## WTi2SnS8 (C2/m), -1% uniaxial strain along [001]
vdW-DF-cx results
near-Fermi-level density of states (DOS, window half-width ≈ 0.4 eV): 0.385 states/eV per atom

## ZrSiC2 (R3m), at 7.5 GPa
DFT-PBEsol results
remark: doubtful
CBM effective mass: 0.71 m0

## rock salt vanadium(IV) carbide (#225), +2% (001) biaxial strain
GFN1-xTB (tight binding) results
energy difference ΔE with respect to the unstrained lattice: 10.91 meV per atom
average in-plane stress (tensile positive): 8.140 GPa

## W₂TiSnS₈ (#187)
rev-vdW-DF2 results
density ρ: 5.689 g/cm³
⟨dNN⟩: 2.466 angstrom
lattice parameter along the a axis: 3.312 angstrom
lattice parameter c: 24.30 angstrom
average Ti-site bond length (6 nearest neighbors): 2.436 angstrom

## tetragonal rutile vanadium(IV) oxide
DFT-PBE results
near-Fermi-level density of states (DOS, window half-width ≈ 0.2 eV): 0.511 states/eV per atom
electron spin polarization in an energy window around EF: 96.58 %

## TaNbO₅ (#10), -1.5% [010] uniaxial strain
DFT-PBEsol results
mean atomic volume: 16.9 Å3/atom

## K₅CuSb₂ (#166), -1.2% (0001) biaxial strain
DFT-PBEsol results
remark: without LO-TO splitting
highest-frequency Γ mode without LO–TO splitting: 245 cm^-1

## Ba₃GaPO₇ (#186)
DFT-r2SCAN results
computed band gap: 3.70 eV